Calculated properties

When the Na interstitial (Naᵢ) in wurtzite gallium(III) nitride (P6₃mc) (net charge +1 e) is calculated with DFT-PBEsol, the Na self-force constant along the softest principal axis is 11.6 eV/Å², the intermediate principal value of the onsite force-constant tensor Φii of the sodium atom is 17.1 eV/Å² and the on-site force constant of Na along the stiffest direction is 17.1 eV/Å².
When an O atom (bonded to 3 Ga; 3.08 Å from the defect) at interstitial H (charge -1; as a hydroxyl; nearest metals Ga at 2.3 Å, Ga at 2.3 Å, Ga at 2.4 Å, Ga at 2.5 Å and Ga at 2.9 Å) in glassy Ga₂O₃ is calculated with DFT-r2SCAN (remark: such values missed their lab check; a learned potential made the glass; metals trap two of the electrons; includes a lasting rearrangement of the glass), the electric quadrupole coupling constant C_Q of the O-17 nucleus is 5.68 MHz and the quadrupole asymmetry parameter η is 0.53.
When an m-Hf₀.₅Zr₀.₅O₂ (-111) slab in vacuum (P21/c, 6 cation layers) (Hf–Zr plane-alternated film, bare, 1 Ca_Hf and 1 V_O per cell of area 44 Å², dopants in the middle layers) is calculated with LDA on r2SCAN+rVV10 geometries (remark: not checked against measurements), the Ca incorporation energy per Ca (rock-salt CaO in, monoclinic HfO₂ out) is 1.529 eV per Ca and the abs. change in face-to-face E_vac offset (doped vs. undoped) is 0.11 eV.
We ran LDA on r2SCAN+rVV10 geometries on an unsupported (0001) nanosheet of 6 cation layers taken from the wurtzite polymorph of ZnO (P6_3mc) (2×2 slab, Cl⁻ on the positive side and H⁺ on the negative side, each at a coverage of 4 per 36 Å²) (remark: not checked against measurements; includes the effect of the field from its faces' net charge) and found that its surface excess energy per unit area relative to the parent crystal and gaseous HCl at 0 K, averaged over both sides is 0.272 J/m^2 and its relative energy (bulk P63mc wurtzite plus free HCl at 0 K set to zero) is 51.2 meV per cation.
When an N atom (bonded to 2 C and Ga; accepting an H bond from O) of intact adsorbed Ga(NMe2)3 on am-InGaZnO₄ with a surface OH concentration of 6.9 per nm² (adsorption density 0.86 nm⁻²) is calculated with r2SCAN ΔSCF on r2SCAN+rVV10 geometries (remark: not checked against measurements; one small patch, and a learned potential made the glass; the surface is metastable, as it has a lower form; a bond of the surface opens), the core-level N 1s binding-energy shift (relative to N bonded to 2 C and Ga in gaseous Ga(NMe2)3) is -0.21 eV, the initial-state part of the N 1s shift (relative to N bonded to 2 C and Ga in gaseous Ga(NMe2)3) is 0.70 eV and the final-state (screening) part of the N 1s shift (relative to N bonded to 2 C and Ga in gaseous Ga(NMe2)3) is -0.91 eV.
When a surface Mg atom (bonded to 5 O, and to O of the adsorbate; level with the adsorbate-free surface's top heavy atom; one of 3 alike) beside intact adsorbed Mo(CO)6 on bare MgO (100) substrate (adsorption density 0.71 nm⁻²) is calculated with r2SCAN ΔSCF on r2SCAN+rVV10 geometries (remark: its lab check passed, but had no case like this; a bond of the surface opens), the XPS chemical shift of Mg 2p3/2 from the substrate component is 0.66 eV, the Mg 2p3/2 core-level shift excluding final-state screening, relative to the same line of the substrate is 0.48 eV and the Mg 2p3/2 final-state shift vs. the substrate line is 0.18 eV.
When an O atom (bonded to 1 In and 2 Zn; 2.73 Å from the defect) at an O vacancy holding one H (charge -1; as H on metal; the missing O was bonded to 2 In, 1 Ga and 1 Zn; nearest metals Ga at 2.1 Å, In at 2.2 Å, Zn at 2.2 Å, In at 2.4 Å and Zn at 3.2 Å) in a-InGaZnO (In:Ga:Zn = 1:3:2) is calculated with DFT-r2SCAN (remark: such values missed their lab check; a learned potential made the glass; it may ionize in a larger cell; metals trap two of the electrons, and in HSE06 such forms are almost never as stable as charge +1), the electric quadrupole coupling constant C_Q of the O-17 nucleus is 5.98 MHz and the quadrupole asymmetry parameter η is 0.42.
When an Ag-for-Si substitution (AgSi) in 3C-silicon carbide (F-43m) (most favourable atomic arrangement for each defect charge) is calculated with DFT-HSE06 (remark: the spin is unsure; not checked against measurements), the change in defect formation energy at -1.5% volumetric strain under hydrostatic deformation, charge state -1, Fermi level at the VBM is 200 meV, the change in defect formation energy at +1.5% volumetric strain under hydrostatic deformation, charge state -1, Fermi level at the VBM is -197 meV, the strain-induced change in formation energy of the defect in charge state -1 with the Fermi level at the valence band maximum, most favourable orientation, (001) biaxial strain of -2% is 127 meV, the strain-induced change in formation energy of the defect in charge state -1 with the Fermi level at the valence band maximum, most favourable orientation, (001) biaxial strain of +2% is -584 meV, the strain-induced shift in formation energy for the lowest-energy defect orientation, uniaxial stress along [110], -1% strain, q = -1, EF = E_VBM is -8 meV and the strain-induced shift in formation energy for the lowest-energy defect orientation, uniaxial stress along [110], +1% strain, q = -1, EF = E_VBM is -188 meV.
When the cleavage of the Si–Ge bond by aqueous F⁻ in the SiF₃-Ge(GeH₃)₃ cluster model of SiGe (3 additional explicit H₂O, etchant at 1 mol L⁻¹, associative reaction path) is calculated with LC-ωPBE-D3(BJ)/SMD//B3LYP-D4 (remark: this method missed its lab check; rough, as its top isn't a saddle; ωB97M-V's barriers for Ge and SiGe are far above those from measured etch rates), the activation free energy at 25 °C (largest rise from the reactants or any earlier minimum) is 53.4 kJ mol⁻¹ and the base-10 logarithm of the per-bond Eyring rate in s⁻¹ at 25 °C and an etchant concentration of 1 mol L⁻¹ is 3.4.
We ran PBEsol with spin-orbit coupling on a CuInP2S6-type monolayer of CuBiP2Se6 in its polar form (the polar form is taken with its dipole pointing up, doped by two symmetric gates, carriers at 300 K, atoms held fixed, steps are vacuum above minus below, each extrapolated to the plane midway between the outermost atoms) (remark: not checked against measurements) and found that its electrostatic potential difference across the stack at a hole concentration of 10×10¹³ cm⁻² is 295.1 mV, its electrostatic potential difference across the stack at a hole concentration of 3×10¹³ cm⁻² is 309.0 mV, its electrostatic potential difference across the stack at a hole concentration of 1×10¹³ cm⁻² is 312.1 mV, its potential jump at n = p = 0 is 313.1 mV, its step in electrostatic potential with 1×10¹³ excess electrons per cm² is 308.3 mV and its step in electrostatic potential with 3×10¹³ excess electrons per cm² is 304.2 mV.
When the recoil ejection of TiF from the surface of clean TiN(100) surface after addition of 2.8 F/nm² (COM kick to TiF along the outward normal, E_recoil = 8.526 eV, 5 Ti-N bonds to slab, group's Ti at depth 1.82 Å from topmost atom, A_cell = 0.71 nm², T = 0 K, one run) is calculated with r2SCAN molecular dynamics, the TiF displacement along the outward normal at t = 10.35 fs is 0.51 Å, the TiF displacement along the outward normal at t = 22.29 fs is 1.04 Å, the TiF displacement along the outward normal at t = 35.94 fs is 1.53 Å, the TiF displacement along the outward normal at t = 55.16 fs is 2.06 Å, the TiF displacement along the outward normal at t = 77.61 fs is 2.51 Å and the TiF displacement along the outward normal at t = 111.3 fs is 3.04 Å.
When CH₃CH(CH₃)OH(ads) → CH₃CH(CH₂)OH(ads) + H(ads) on MeCp-covered Rh(111) (1.9 MeCp/nm²) (1.57 nm² surface supercell) is calculated with harmonic transition-state theory on optB88-vdW//rev-vdW-DF2 (remark: the same calculation in rev-vdW-DF2 missed its lab check on clean surfaces' barriers; any barrier to entering the layer is left out; may be too fast, as any rise to the separated fragments isn't counted), the base-10 logarithm of the reaction probability per incident gas molecule at 300 °C, if not blocked by the layer is -3.3.